First-principles data

AlHF(a) → AlF(a) + H(a) on the Ir(111) facet by RPBE//rev-vdW-DF2 (remark: a bond is so stretched that an adsorbate may be little more than its pieces; no saddle was found on the path) -> maximum energy along the proposed reaction path, relative to the adsorbed reactant 0.19 eV
surface reaction P2_ads → 2 P_ads at the Al/Ir-terminated (110) surface of IrAl by rev-vdW-DF2 (remark: this method missed its lab check; an adsorbate's atoms are at most weakly bonded to each other; no saddle, and the path may rise further) -> maximum energy along the proposed reaction path, relative to the adsorbed reactant 0.05 eV
the reaction SiBr2I2* → SiBrI2* + Br* on Si-terminated Mo3Si(110) by optB88-vdW//rev-vdW-DF2 (remark: the same calculation in rev-vdW-DF2 missed its lab check; no saddle, and the path may rise further) -> maximum energy along the proposed reaction path, relative to the adsorbed reactant 0.22 eV, Ea,app along the proposed path (gas-phase reactant as reference) -2.13 eV
the reaction Al(CH3CH(CH2)CH3)2Cl* → Al(CH3CH(CH2)CH3)2* + Cl* on Al/Sc-terminated Al3Sc(111) by optB88-vdW//rev-vdW-DF2 (remark: the same calculation in rev-vdW-DF2 missed its lab check; no saddle, as the path falls straight to the products) -> maximum energy along the proposed reaction path, relative to the adsorbed reactant 0.21 eV, Ea,app along the proposed path (gas-phase reactant as reference) -1.80 eV
reaction Ti(CH3CH(CH3)O)* → Ti* + CH3CH(CH3)O* on Si-terminated C54-TiSi2(111) by r2SCAN+rVV10//rev-vdW-DF2 (remark: the same calculation in rev-vdW-DF2 missed its lab check; no saddle was found on the path) -> maximum energy along the proposed reaction path, relative to the adsorbed reactant 1.21 eV
dissociation step *CHCCH → *CHC + *CH on the (10-11) facet of Ru by RPBE//rev-vdW-DF2 (remark: no saddle, as the path falls straight to the products) -> maximum energy along the proposed reaction path, relative to the adsorbed reactant 0.77 eV
bond scission of adsorbed Mo(OH)Cl4 that gives MoCl4* and OH* on Si-terminated MoSi2(112) with the tetragonal crystal structure by rev-vdW-DF2 (remark: this method missed its lab check; no saddle was found on the path; further bonds break past the saddle) -> maximum energy along the proposed reaction path, relative to the adsorbed reactant 0.00 eV
the reaction AlHI2* → AlI2* + H* on Mo(110) by optB88-vdW//rev-vdW-DF2 (remark: the same calculation in rev-vdW-DF2 missed its lab check; a bond is so stretched that an adsorbate may be little more than its pieces; no saddle, as the path falls straight to the products; a reactant or product has no intact minimum; further bonds break past the saddle) -> maximum energy along the proposed reaction path, relative to the adsorbed reactant 0.14 eV
the reaction Ti(CH3)Cl2* → Ti(CH3)Cl* + Cl* on Al-terminated γ-TiAl(110) by r2SCAN+rVV10//rev-vdW-DF2 (remark: the same calculation in rev-vdW-DF2 missed its lab check; the energy of spin polarization is rev-vdW-DF2's; no saddle was found on the path; the slab's lower magnetic state isn't used) -> maximum energy along the proposed reaction path, relative to the adsorbed reactant 0.45 eV
Al(CH3)3* dissociation to Al(CH3)2* and CH3* on the Al-terminated RuAl(100) surface at a precoverage of 22.3 Ru nm⁻², supercell area of 1.07 nm² by optB88-vdW//rev-vdW-DF2 (remark: the same calculation in rev-vdW-DF2 missed its lab check on clean surfaces' barriers; the program warned about an electronic state; an adsorbed state may be short-lived; it may split as it lands; the layer is metastable; no saddle was found on the path) -> maximum energy along the proposed reaction path, relative to the adsorbed reactant 0.13 eV
SiHF3(a) → SiF3(a) + H(a) on the W(110) facet by r2SCAN+rVV10//rev-vdW-DF2 (remark: the same calculation in rev-vdW-DF2 missed its lab check; it probably has a faster way to split; no saddle was found on the path) -> maximum energy along the proposed reaction path, relative to the adsorbed reactant 0.09 eV, Ea,app along the proposed path (gas-phase reactant as reference) -0.24 eV
PO_ads → O_ads + P_ads on NiSi(111), Ni/Si-terminated by r2SCAN+rVV10//rev-vdW-DF2 (remark: the same calculation in rev-vdW-DF2 missed its lab check; no saddle, as the path falls straight to the products) -> maximum energy along the proposed reaction path, relative to the adsorbed reactant 0.30 eV
Al(CH3)2I(a) → Al(CH3)2(a) + I(a) on the Al-terminated (110) face of Al3Ti by optB88-vdW//rev-vdW-DF2 (remark: the same calculation in rev-vdW-DF2 missed its lab check; an adsorbate has partly split; no saddle, as the path falls straight to the products; further bonds break past the saddle; the top lies below the separated reactants or products) -> maximum energy along the proposed reaction path, relative to the adsorbed reactant -0.02 eV
reaction AlH2(Cp)* → AlH2* + (Cp)* on Al/Ni-terminated NiAl(110) by rev-vdW-DF2 (remark: this method missed its lab check; no saddle was found on the path) -> maximum energy along the proposed reaction path, relative to the adsorbed reactant 0.60 eV, Ea,app along the proposed path (gas-phase reactant as reference) -1.47 eV
dissociation of Ti(cyclo[CCHCHCHCHCH])* into Ti* and cyclo[CCHCHCHCHCH]* on the N/Ti-terminated TiN(100) surface by rev-vdW-DF2 (remark: this method missed its lab check; no saddle was found on the path; the top lies below the separated reactants or products) -> maximum energy along the proposed reaction path, relative to the adsorbed reactant 1.73 eV
the reaction Al(CH3)2Cl2* → Al(CH3)2Cl* + Cl* on Al/Rh-terminated RhAl(110) by rev-vdW-DF2 (remark: this method missed its lab check; no saddle was found on the path) -> maximum energy along the proposed reaction path, relative to the adsorbed reactant 0.11 eV
dissociation step *Al(CH3)2 → *Al(CH3) + *CH3 on the (111) facet of Rh by rev-vdW-DF2 (remark: this method missed its lab check; no saddle was found on the path) -> maximum energy along the proposed reaction path, relative to the adsorbed reactant 0.00 eV
reaction Co(CH3C(O)CHC(CH2)O)(acac)2* → Co(acac)2* + CH3C(O)CHC(CH2)O* on Al/Co-terminated CoAl(110), acac: acetylacetonate by RPBE//rev-vdW-DF2 (remark: close to its periodic image, so may depend on the cell's size; no saddle was found on the path; the top lies below the separated reactants or products) -> maximum energy along the proposed reaction path, relative to the adsorbed reactant -0.18 eV
reaction AlH3(N(CH3)3)* → AlH3* + N(CH3)3* on Al-terminated θ-CuAl2(001) precovered with 2.2 dmap per nm², 1.83 nm² cell, dmap: 1-dimethylamino-2-propoxide by RPBE//rev-vdW-DF2 (remark: the surface itself rearranges; no saddle, and the path may rise further; the reactant is unbound in this method, so this means little; the top lies below the separated reactants or products) -> maximum energy along the proposed reaction path, relative to the adsorbed reactant -0.33 eV
the reaction SiBr3I* → SiBr2I* + Br* on Si-terminated TiSi(210) (axes b < c < a) by r2SCAN+rVV10//rev-vdW-DF2 (remark: the same calculation in rev-vdW-DF2 missed its lab check; it probably has a faster way to split; no saddle, as the path falls straight to the products) -> maximum energy along the proposed reaction path, relative to the adsorbed reactant 0.10 eV, Ea,app along the proposed path (gas-phase reactant as reference) -0.84 eV
the reaction Nb(CH3O)4* → Nb(CH3O)3* + CH3O* on Si-terminated NbSi2(10-12) by RPBE//rev-vdW-DF2 (remark: no saddle was found on the path; the top lies below the separated reactants or products) -> maximum energy along the proposed reaction path, relative to the adsorbed reactant -0.07 eV
NiF2* -> NiF* + F* on δ-Ni2Si(100) with Ni termination, in the b < a < c setting by r2SCAN+rVV10//rev-vdW-DF2 (remark: the same calculation in rev-vdW-DF2 missed its lab check; a pose with a barely broken bond is lower; may include the slab's own magnetism; no saddle, as the path falls straight to the products; the top lies below the separated reactants or products) -> maximum energy along the proposed reaction path, relative to the adsorbed reactant -0.17 eV
reaction Ru(Me-amd)2(CO)2* → Ru(CH3NC(CH3)NCH2)(Me-amd)(CO)2* + H* on Ru/Si-terminated CsCl-type RuSi(110), Me-amd: N,N'-dimethylacetamidinate by r2SCAN+rVV10//rev-vdW-DF2 (remark: the same calculation in rev-vdW-DF2 missed its lab check; no saddle, and the path may rise further) -> maximum energy along the proposed reaction path, relative to the adsorbed reactant 0.66 eV, Ea,app along the proposed path (gas-phase reactant as reference) -0.50 eV
Cl ligand detachment on Al-terminated Al3Ta(110) (Al(CH3CH(CH2)CH3)Cl → Al(CH3CH(CH2)CH3) + Cl, all species adsorbed) by rev-vdW-DF2 (remark: this method missed its lab check; no saddle was found on the path; the top lies below the separated reactants or products) -> maximum energy along the proposed reaction path, relative to the adsorbed reactant 0.37 eV